{"formula": "Mn8Ge", "sg": "I4/mmm", "xc": "PBEsol", "ΔEf [eV atom⁻¹]": -0.06}
{"formula": "Zr2CoRuSi2", "sg": "C2/m", "xc": "HSE06", "V/N [Å³ per atom]": 15.2}
{"formula": "NbIr2Al", "sg": "Fm-3m", "xc": "PBEsol", "ΔEf [eV atom⁻¹]": -0.49}
{"formula": "ordered Mg0.5Cd0.25Zn0.25Te", "sg": "Pm", "xc": "SevenNet-l3i5 (machine-learned potential)", "V/N [Å³ per atom]": 33.7}
{"formula": "ordered In0.25Al0.75As0.25Sb0.75", "sg": "Amm2", "xc": "r2SCAN", "conduction-band effective mass [mₑ]": 0.09}
{"formula": "tetradymite-type Bi2Te2Se", "sg": "R-3m", "case": "+1.5% uniaxial strain along [1-100]", "xc": "optB88-vdW", "theoretical Eg^dir [eV]": 0.163, "observed": "Bi2Te2Se (R-3m): band gap 0.3 eV (n-type)"}
{"formula": "Li2HgSnS2Te2", "sg": "Ama2", "xc": "PBEsol", "V/N [Å³ per atom]": 27.2}
{"formula": "MnPd5Ni6", "sg": "Pmm2", "xc": "PBEsol", "largest local spin magnetic moment μ_spin [Bohr magnetons]": 3.285}